## low-density amorphous InGaZnO4 (4.75 g/cm³), O atom (bonded to 1 Ga and 2 Zn; 3.45 Å from the defect) at interstitial H (charge +1; as a hydroxyl; nearest metals Zn at 2.4 Å, Zn at 2.4 Å, Ga at 2.7 Å, In at 2.9 Å and Zn at 3.4 Å)
HSE06 on r2SCAN geometries results
remark: such values missed their lab check; a learned potential made the glass
¹⁷O C_Q: 4.93 MHz